{"compound": "aqueous cleavage of the Si-O bond of Si(OSi(OH)3)2(OH)-OSi(OH)3 (a cluster model of SiO2) by H3PO4", "system": "3 further explicit waters, etchant at 1 mol/L, associative path", "method": "r2SCAN-D4/SMD//B3LYP-D4", "remark": "this method missed its lab check", "Gibbs energy of the product complex relative to the separated reactants (25 °C) [kJ/mol]": 9.7}
{"compound": "gas-phase reaction Al(CH3CH(CH3)O)(CH3)2 + HI → Al(CH3CH(CH3)O)(CH3)I + CH4", "method": "transition-state theory with Eckart tunneling on ωB97M-V//ωB97X-D3(BJ)", "remark": "this method missed its lab check on rates", "log10 of the rate constant in cm³ molecule⁻¹ s⁻¹ (100 °C, high-pressure limit)": -17.2, "log10 of the rate constant in cm³ molecule⁻¹ s⁻¹ (200 °C, high-pressure limit)": -16.5, "log10 of the rate constant in cm³ molecule⁻¹ s⁻¹ (300 °C, high-pressure limit)": -16.0, "log10 of the rate constant in cm³ molecule⁻¹ s⁻¹ (400 °C, high-pressure limit)": -15.7}
{"compound": "amorphous Ga2O3", "system": "Ga atom (with a share of the trapped electrons; neighbours O at 1.90, 1.94 and 2.01 Å; H at 2.07 Å; nearest metal Ga at 2.49 Å; 1.44 Å from the defect) at an O vacancy holding one H (charge -1; as H on metal; the missing O was bonded to 3 Ga; nearest metals Ga at 1.4 Å, Ga at 1.7 Å, Ga at 2.1 Å, Ga at 3.1 Å and Ga at 3.5 Å)", "method": "r2SCAN ΔSCF", "remark": "not checked against measurements; a learned potential made the glass; metals trap two of the electrons; without the cell's charged background, about 0.2 eV higher per unit of positive charge", "core-level Ga 2p binding-energy shift (relative to its element's mean in the defect-free film) [eV]": -0.82}
{"compound": "the reaction Al(CH3CH(CH2)CH3)2(iPr-amd)* → Al(CH3CH(CH2)CH3)2* + iPr-amd* on Al-terminated NiAl(100)", "system": "iPr-amd: N,N'-diisopropylacetamidinate", "method": "RPBE//rev-vdW-DF2", "remark": "this method puts whole depositions too far uphill", "reaction energy (each species adsorbed separately) [eV]": -1.93}
{"compound": "monoclinic HfO2", "space_group": "P21/c", "system": "Y on Hf's site next to a vacancy of O, charge +1, on the O site with 3 Hf at 2.04 to 2.14 Å", "method": "DFT-r2SCAN", "remark": "such values missed their lab check", "initial-state O 1s binding-energy shift from the perfect crystal (one atom 2.1 Å from the defect's centre) [eV]": 0.22, "initial-state O 1s binding-energy shift from the perfect crystal (one atom 2.3 Å from the defect's centre) [eV]": -0.17, "initial-state O 1s binding-energy shift from the perfect crystal (one atom 2.4 Å from the defect's centre) [eV]": -0.02, "initial-state O 1s binding-energy shift from the perfect crystal (one atom 2.5 Å from the defect's centre) [eV]": 0.02, "initial-state O 1s binding-energy shift from the perfect crystal (one atom 2.8 Å from the defect's centre) [eV]": 0.55, "initial-state O 1s binding-energy shift from the perfect crystal (one atom 3.1 Å from the defect's centre, the 3rd highest in value of 3 sorts there) [eV]": 0.02}
{"compound": "the reaction ZrBr4(g) + 2 Si2H6(g) → ZrSi2(s) + 2 SiBr2(g) + 6 H2(g)", "method": "optB88-vdW//rev-vdW-DF2", "remark": "this method missed its lab check, putting depositions too far uphill", "electronic reaction energy [eV]": 2.90, "reaction free energy with each gas at 1 bar (200 °C) [eV]": -0.05, "reaction free energy with each gas at 1 bar (300 °C) [eV]": -0.60, "reaction free energy with each gas at 1 bar (400 °C) [eV]": -1.16}
{"compound": "AlN(0001), with OH on three in four of the top Al atoms and H2O on the rest", "system": "Cl atom (no bond to the surface; accepting 3 H bonds from O) of reacted HCl (split into Cl (with no bond to the surface) and H (on O)), coverage 1.00 per nm²", "method": "r2SCAN ΔSCF on r2SCAN+rVV10 geometries", "remark": "its lab check passed, but had no case like this; the slab has an unscreened polarization field; the surface is metastable, as it has a lower form; the slab's own field lowers the top's lines by roughly 0.55 eV against the substrate's; other products may be lower", "core-level Cl 2p3/2 binding energy (from the vacuum level of the adsorbate-free surface, calibrated to one measured line) [eV]": 202.62}
{"compound": "orthorhombic Sb2Se3", "space_group": "Pnma", "system": "As at an interstitial site (As_i)", "method": "r2SCAN+rVV10", "Bader charge of the As atom (defect charge +3) [e]": 0.38, "Bader charge of the As atom (defect charge +1) [e]": 0.24, "Bader charge of the As atom (defect charge -1) [e]": -0.22, "Bader charge of the As atom (defect charge -3) [e]": -0.25}
{"compound": "4H-SiC(0001) slab whose top-layer Si atoms are each capped with a single H", "system": "etch step (*C)3Si• + ClF3(g) → (*C)3SiF + ClF2(g) (the dangling bond taking F from ClF3), 0.98 nm² cell", "method": "r2SCAN+rVV10", "remark": "a structure isn't fully relaxed; on the hexagonally stacked one of this polytype's two terraces", "highest occupied level of the slab (after the step, with any gaseous product gone, relative to vacuum) [eV]": -6.31, "lowest unoccupied level of the slab (after the step, with any gaseous product gone, relative to vacuum) [eV]": -3.49, "change in the cell's outward dipole (after the step, with any gaseous product gone, from the surface before the step) [e Å]": -0.10}
{"compound": "Si dangling bond (backed by two C and one N) with added OH near the interface of nitrided SiO2 on 4H-SiC(11-20)", "system": "0.7 Å into the 4H-SiC from interface 2", "method": "DFT-HSE06", "remark": "one site in one model; shallow levels aren't counted; a lower structure may be missing; its depth differs with its charge", "stable charge across the gap of 4H-SiC [e]": 0.00}
{"compound": "Ge dangling bond (backed by two Si and one Ge) with added NH2 near the interface of SiO2 on relaxed Si0.25Ge0.75(001)", "system": "1.4 Å into the Si0.25Ge0.75 from interface 1", "method": "DFT-r2SCAN", "remark": "one site in one model; the passivant also bonds to other atoms; its depth differs with its charge; this method missed its lab check", "N-H bond length (charge state 0) [Å]": 1.018, "harmonic N-H stretch wavenumber (charge state 0) [cm-1]": 3420, "anharmonic N-H stretch wavenumber (charge state 0) [cm-1]": 3230, "harmonic N-D stretch wavenumber (charge state 0) [cm-1]": 2499, "anharmonic N-D stretch wavenumber (charge state 0) [cm-1]": 2398}
{"compound": "a-In–Ga–Zn–O with cation ratio In:Ga:Zn = 2:3:1", "system": "O atom (bonded to 2 In and 1 Ga at 1.88 to 2.16 Å), defect-free, quenched sample 4", "method": "DFT-r2SCAN", "remark": "such values missed their lab check; a learned potential made the glass", "quadrupole coupling C_Q of ¹⁷O [MHz]": 5.36, "field-gradient asymmetry η": 0.31}
{"compound": "α-cristobalite SiO2(101) with 4.9 single silanols per nm²", "system": "band of the rock of CH3 bonded to Si (the 2nd highest in wavenumber of 4 such; one mode per cell) at the reacting site after the step O-H* + SiMe3Cl → O-SiMe2Cl* + CH4, 1.6 nm² cell", "method": "r2SCAN+rVV10", "remark": "such values missed their lab check in r2SCAN+rVV10; the product may have lower forms", "harmonic wavenumber with D in place of H [cm-1]": 695}
{"compound": "bare monoclinic ZrO2(-111)", "system": "N atom (bonded to 2 H and N, and to Zr of the surface) of intact adsorbed N2H4, coverage 0.75 per nm²", "method": "HSE06 ΔSCF on r2SCAN+rVV10 geometries", "remark": "its lab check passed, but had no case like this", "core-level N 1s binding energy (from the vacuum level of the adsorbate-free surface, calibrated to one measured line) [eV]": 406.93}
{"compound": "amorphous indium-gallium oxide (1:5 In:Ga)", "system": "Ga atom (bonded to 4 O; 3.75 Å from the defect) at interstitial H (charge -1; as a hydroxyl; nearest metals Ga at 2.5 Å, In at 2.7 Å, Ga at 2.7 Å, Ga at 2.9 Å and Ga at 2.9 Å)", "method": "DFT-r2SCAN", "remark": "not checked against measurements; a learned potential made the glass; metals trap two of the electrons, and in HSE06 such forms are almost never as stable as charge +1; without the cell's charged background, about 0.2 eV higher per unit of positive charge; with the core hole its sign may differ", "initial-state Ga 1s binding-energy shift (relative to its element's mean in the defect-free film) [eV]": -0.08, "initial-state Ga 1s binding-energy shift (relative to the same atom without the defect) [eV]": -0.04}
{"compound": "gaseous SiH(NH2)2", "system": "name: diamidohydridosilicon", "method": "binary-encounter-Bethe (BEB) theory on G0W0 levels//ωB97X-D3(BJ)", "remark": "not checked against measurements", "total electron-impact ionization cross section at 8 eV [Å²]": 0.0833, "total electron-impact ionization cross section at 10 eV [Å²]": 0.414, "total electron-impact ionization cross section at 12 eV [Å²]": 1.03, "total electron-impact ionization cross section at 15 eV [Å²]": 2.18, "total electron-impact ionization cross section at 20 eV [Å²]": 4.25, "total electron-impact ionization cross section at 30 eV [Å²]": 7.14}
{"compound": "wurtzite GaN", "system": "complex formed by Al incorporated on the Ga sublattice and Mn incorporated on the Ga sublattice (Al_Ga–Mn_Ga), charge 0, spin 2, about Cs symmetry, nucleus: Ga with 4 N at 1.95 Å, 3.18 Å from the atom with the most spin, mean of 2 alike", "method": "DD-PBE0 on HSE06 geometries", "remark": "the isotropic part lacks core polarization", "isotropic ⁶⁹Ga hyperfine coupling a [MHz]": 15.6, "axial ⁶⁹Ga hyperfine coupling b (A∥ = a + 2b) [MHz]": 0.87}
{"compound": "rutile GeO2", "space_group": "P42/mnm", "system": "Ta on Ge's site, in its lowest form at each charge", "method": "DFT-HSE06", "remark": "the supercell may bias an open shell's anisotropy; a charge isn't stable at this strain; not checked against measurements", "change in formation energy at +2% biaxial strain in the (001) plane (charge 0) [meV]": -118}
{"compound": "MeOH adsorbed on amorphous Ta2O5 with 4.7 OH per nm²", "system": "coverage 0.79 per nm², intact", "method": "r2SCAN+rVV10", "remark": "one small patch, and a learned potential made the glass; the surface is metastable, as it has a lower form", "deformation energy of the surface [eV]": 0.22, "deformation energy of the adsorbate [eV]": 0.03, "interaction energy of the deformed adsorbate and surface [eV]": -1.29, "nonlocal dispersion term of the adsorption energy [eV]": -0.22, "zero-point energy change on adsorption [eV]": 0.08, "highest harmonic wavenumber of the adsorbate [cm-1]": 3764}
{"compound": "pristine W(110) after an uptake of 21.2 H atoms nm⁻²", "system": "recoil ejection of WH from the surface, kick along the outward normal to the group WH as a whole with ligands that it shared with its neighbours, which has 10 W-W, 3 W-H and 1 H-W bonds to the surface and whose W lies 1.21 Å below the highest atom, 0.85 nm² cell at 0 K, one trajectory after a recoil of 10.95 eV, the departing fragment being the kicked atoms with any ligands that hung on them, less any that have broken away", "method": "r2SCAN molecular dynamics", "rise of the departing fragment (at 200.99 fs) [Å]": 3.51, "rise of the departing fragment (at 295.12 fs) [Å]": 4.00}
{"compound": "Cu diffusion within the Σ5 symmetric tilt grain boundary with (310) boundary plane and [001] tilt axis in fcc Ir", "method": "DFT-r2SCAN", "remark": "this method missed its lab check", "energy of the substitutional Cu above the most stable state of Cu there [eV]": 0.00, "energy of the pair of substitutional Cu and a vacancy on Ir sites above the most stable state of Cu there [eV]": 1.29, "energy of the Cu interstitial or interstitialcy above the most stable state of Cu there [eV]": 0.52}
{"compound": "Si(110) covered with hydrogen except at the reacting site", "system": "band of the bend of SiH bonded to Ge and two Si (2 modes per cell) at the reacting site after the step B2H6(g) → BH3* + BH3(g) (at two bonded surface atoms (bare Ge and bare Ge)), 1.3 nm² cell", "method": "DFT-PBEsol", "remark": "the product may have lower forms", "harmonic wavenumber (intensity-weighted mean) [cm-1]": 588}
{"compound": "α-Al2O3", "space_group": "R-3c", "system": "complex formed by N incorporated on the O sublattice and Y incorporated on the Al sublattice (N_O–Y_Al), charge +1, C1 symmetry", "method": "HSE06 at r2SCAN's lattice", "bond length N-O (at the defect) [Å]": 1.528}
{"compound": "amorphous Ga-Zn oxide (Ga:Zn = 1:5)", "system": "O atom (of those within 4 Å) whose 1s level changes most at an O vacancy holding two H (charge 0)", "method": "LAK on r2SCAN geometries", "remark": "such values missed their lab check; a learned potential made the glass; most sites include a lasting rearrangement of the glass", "size of the quadrupole coupling C_Q of ¹⁷O (mean over 8 sites) [MHz]": 3.62, "size of the quadrupole coupling C_Q of ¹⁷O (lowest of 8 sites) [MHz]": 1.22, "size of the quadrupole coupling C_Q of ¹⁷O (highest of 8 sites) [MHz]": 5.25, "scatter (1σ) of the size of the quadrupole coupling C_Q of ¹⁷O (over 8 sites) [MHz]": 1.30, "size of the quadrupole coupling C_Q of ¹⁷O (mean over the 3 sites where it's bonded to 1 Ga and 2 Zn) [MHz]": 4.39, "size of the quadrupole coupling C_Q of ¹⁷O (mean over the 3 sites where it's bonded to 3 Zn) [MHz]": 4.12}
{"compound": "adsorbate-free Ti(0001) surface", "system": "ordered monolayer of the phosphonic acid C12H27O3P (R-PO(OH)2 → RPO3H* + ½ H2, R = dodecyl), 3.85 molecules per nm², 2 per cell", "method": "BEEF-vdW on rev-vdW-DF2 geometries", "remark": "not checked against measurements; r2SCAN+rVV10's magnetism here may be an artefact; a packing that reacted further is lower, so the layer may not last; without spin, though the layer may be magnetic", "reaction energy per molecule (from the uncoated surface and the gas, negative if favourable) [eV]": -4.09}
{"compound": "decomposition of surface-bound CH3OH to surface-bound CH3O and H on Rh(211) with 9.4 coadsorbed CO per nm²", "system": "1.07 nm² cell", "method": "RPBE//rev-vdW-DF2", "remark": "the layer rearranges into a higher form than its reference, and a lower one may exist", "reverse activation barrier from the separately adsorbed products [eV]": 0.54, "energy of the transition state less that on the clean surface, both relative to the gas [eV]": 0.98}
{"compound": "the aqueous cleavage of the Si-Si bond of Si(OH)2-Si on an edge of a ten-atom cage cut from silicon and capped with H, as on a (100) face (a cluster model of silicon) by water (helped by H3PO4)", "system": "3 further explicit waters, etchant at 1 mol/L, associative path", "method": "LC-ωPBE-D3(BJ)/SMD//B3LYP-D4", "remark": "this method missed its lab check", "Gibbs energy of the reactant complex relative to the separated reactants (25 °C) [kJ/mol]": 14.7, "Gibbs energy of the first transition state relative to the separated reactants (Si-O forms, 25 °C) [kJ/mol]": 71.6, "Gibbs energy of the first intermediate relative to the separated reactants (adduct, 25 °C) [kJ/mol]": 68.1, "Gibbs energy of the second transition state relative to the separated reactants (Si-Si breaks and H transfer, 25 °C) [kJ/mol]": 99.0, "Gibbs energy of the second intermediate relative to the separated reactants (with the bond broken and a new group on the center, 25 °C) [kJ/mol]": 92.6, "Gibbs energy of the third transition state relative to the separated reactants (H transfer, 25 °C) [kJ/mol]": 87.3}
{"compound": "ferroelectric orthorhombic (Pca2_1) Hf0.5Zr0.5O2(001) sandwiched between short-circuited Si-terminated CoSi2(001) electrodes", "system": "8 cation planes thick, ordered alloy, fluorite-type CoSi2 strained to fit the film, abrupt single-domain model, polarization counted from cubic fluorite, with 1/2 N added for each outermost cation at its top interface, polarized away from the top interface, at the interface that the polarization points toward", "method": "r2SCAN+rVV10", "remark": "not checked against measurements; the electrode is strained by up to 5.1%", "distance from the film's outermost cations to the electrode's first plane [Å]": 2.30, "buckling of the electrode's first plane [Å]": 0.06, "Bader charge of the nearer half of the electrode [e/nm²]": 1.51, "mean Bader charge of the film's outermost O [e]": -1.49, "greatest height of the film's O beyond its outermost cations [Å]": 0.60}
{"compound": "interstitial indium near the interface between amorphous SiO2 and amorphous InGaZnO4 in model 2", "system": "0.6 Å into the amorphous SiO2 from interface 1, bonded to 6 O at charge +3, bonded to 6 O at charge +1", "method": "DFT-HSE06", "remark": "one site in one model; includes a wider rearrangement of the stack; not converged with the cell's size; this method missed its lab check; includes rebonding", "mass-weighted displacement ΔQ between the charge states (+3/+1) [amu^½ Å]": 19.3}
{"compound": "unsupported (010) thin film of brookite-phase TiO2 with 6 cation layers", "system": "indexed on a 9.2 × 5.4 × 5.1 Å cell, with 5 H2O taken up on each face per 47 Å² cell", "method": "r2SCAN+rVV10", "remark": "not checked against measurements", "effective coordination number in cation layer 1 (counted from the surface, mean of both faces)": 5.6, "effective coordination number in cation layer 2 (counted from the surface, mean of both faces)": 5.8, "effective coordination number in cation layer 3 (counted from the surface, mean of both faces)": 5.8}
{"compound": "SiH2I2* dissociation into SiH2I* and I* on the Si-terminated (112) surface of tetragonal WSi2 with 6.4 preadsorbed Br atoms per nm²", "system": "1.24 nm² cell", "method": "RPBE//rev-vdW-DF2", "remark": "not checked against measurements; the surface itself rearranges; the layer rearranges into a higher form than its reference, and a lower one may exist; the layer has a lower arrangement that the search missed", "reaction energy (each species adsorbed separately) [eV]": 1.70}
{"compound": "distorted cubic TaN(100) without adsorbates", "system": "surface Ta atom (bonded to 5 N, and to Cl of the adsorbate; 0.7 Å below the adsorbate-free surface's top heavy atom; one of 2 alike) beside intact adsorbed ZrCl4, coverage 0.65 per nm²", "method": "r2SCAN ΔSCF on r2SCAN+rVV10 geometries", "remark": "its lab check passed, but had no case like this; the thin slab distorts; the surface is metastable, as it has a lower form; the slab is probably too thin, so it may be 0.4 eV off; its calibration, in a metal, may not carry over", "core-level Ta 4f7/2 binding energy (from the Fermi level, calibrated to one measured line) [eV]": 24.09}